When quartz-type BAsO4 (P3_121, trigonal) is calculated with DFT (r2SCAN), the max. polar LO freq. is 1130 cm^-1. We ran HSE06 + spin-orbit coupling on BiS2 (C2/m) and found that its 600 K conductivity-to-relaxation-time ratio (undoped) is 4.6e-05 ×10¹⁸ per Ω m s and its 900 K conductivity-to-relaxation-time ratio (undoped) is 0.0050 ×10¹⁸ per Ω m s.